Computed values

Zr5RuFe4 in P4/mmm by MS0 → net magnetization 0.00 μB per atom
InMnF3 in C2/m by GGA-PBEsol (remark: not the ground state; doubtful: it relaxed to a cell whose proportions differ from the given one's by over 8%) → formation enthalpy -1.95 eV/atom
CaPdGa2Ge in I4mm by HSE03 → N(E) within ~0.4 eV of EF 0.264 states/eV per atom
ordered Sr0.25Ca0.75Zn2 in P3m1 by DFT-LDA → N(E) within ~0.4 eV of EF 0.478 states/eV per atom
Rb2GeBr2I2 in I4/mmm by GGA-PBEsol (remark: without LO-TO splitting) → maximum zone-center phonon frequency (no LO-TO splitting) 102 cm⁻¹
NiV2S4 in C2/m, (001) surface, 10.4 Å film by AM05 → work function 5.08 eV
KRuO3 in P21/c, (010) surface, 8.2 Å film by r²SCAN → EA 3.93 eV
In2Se in C2/m, (001) surface, 12.2 Å film by r²SCAN (remark: doubtful: it includes the strain energy of another functional's geometry) → surface energy σ 0.25 J m⁻²
(100) RhPt5 surface in Cmmm, slab thickness = 5.8 Å by HSE (remark: doubtful) → N(E) within ~0.2 eV of EF 0.931 states/eV per atom
CdZnS2 in Pmc21, (110) surface, 6.8 Å film by HSE → calculated lowest direct bandgap 2.951 eV
(100) stannite CuZn2InS4 surface, slab thickness = 5.4 Å by r²SCAN+D3(BJ)-ATM+SOC (remark: doubtful: it includes the strain energy of another functional's geometry) → surface energy σ 1.47 J m⁻²
(110) Mn4CoAl5 surface in P4/mmm, slab thickness = 7.8 Å by HSE → N(E) within ~0.2 eV of EF 0.272 states/eV per atom, maximum local spin moment 4.109 μ_B